First-principles data

Mg2SeS in P-4m2, temperature: 300 / hybrid DFT (HSE06) / κ_L along the highest-κ_L direction (BTE, HSE06, 300 K): 21.73 W/(m K) / orientation-averaged phonon thermal conductivity at 300 K excluding phonon-isotope scattering (BTE with the HSE06 hybrid functional): 21.65 W/(m K) / HSE06-BTE ratio of four-phonon to total scattering for heat-conducting modes at T = 300 K: 10.5 % / phonon mean free path at 50% cumulative lattice thermal conductivity at 300 K (BTE, HSE06): 106.4 nm / aa component of the lattice thermal conductivity tensor at 300 K (phonon Boltzmann equation, DFT-HSE06): 21.73 W/(m K) / lattice thermal conductivity κ_b at 300 K from HSE06 BTE calculations: 21.73 W/(m K)
Pt2TiO6 in P-31m, temperature: 300 / hybrid DFT (HSE06) / κ_L along the highest-κ_L direction (BTE, HSE06, 300 K): 27.58 W/(m K) / orientation-averaged phonon thermal conductivity at 300 K excluding phonon-isotope scattering (BTE with the HSE06 hybrid functional): 24.52 W/(m K) / HSE06-BTE ratio of four-phonon to total scattering for heat-conducting modes at T = 300 K: 3.5 % / phonon mean free path at 50% cumulative lattice thermal conductivity at 300 K (BTE, HSE06): 48.7 nm / aa component of the lattice thermal conductivity tensor at 300 K (phonon Boltzmann equation, DFT-HSE06): 27.58 W/(m K) / lattice thermal conductivity κ_b at 300 K from HSE06 BTE calculations: 27.58 W/(m K)